First-principles data

* monoclinic ordered Si0.5Ge0.5 (P21), -1% [100] uniaxial strain: HSE06 calculated band gap 1.41 eV [expt.: Si0.5Ge0.5 (alloy, amorphous): optical gap 1.43 eV (film, hydrogenated a-Si,Ge:H, about 50 at.% Ge, magnetron sputtered, Tauc plot)]
* tetragonal FrNa2AsS4 (I-42m), +2.25% (100) biaxial strain, out-of-plane dimension fixed: r2SCANh calculated band gap 3.20 eV
* rhombohedral In2Al2P3As (R3m), (0001) plane strained biaxially by +1.5%: HSE06 calculated band gap 1.61 eV
* Y2Zr3Zn2 (R3m): HSE06 calculated band gap 0.00 eV
* Ge3Si (P-4m2), +3% uniaxial strain along [001], other dimensions held: HSE06 calculated band gap 0.74 eV
* tetragonal Ca3PtO4 (I4/mmm): RS-DDH calculated band gap 3.76 eV
* orthorhombic Rb2Na2MgZn3As4 (Fmm2), at p = 1.5 GPa: HSE06 calculated band gap 1.01 eV
* RhPt2 (Immm): r2SCAN+SOC calculated band gap 0.00 eV